Calculated properties

Calculations on La₈P₃S₅ (R3̄m) with r2SCAN+rVV10 yield a bandwidth of hyperbolic dispersion of 0.00 eV and a mean ε2 over 800–2500 nm (interband only, no Drude term) of 1.2.

Calculations on Y3Ni2Rh7 (R-3m) with r²SCAN yield a bandwidth of hyperbolic dispersion of 0.00 eV and a mean ε2 over 800–2500 nm (interband only, no Drude term) of 64.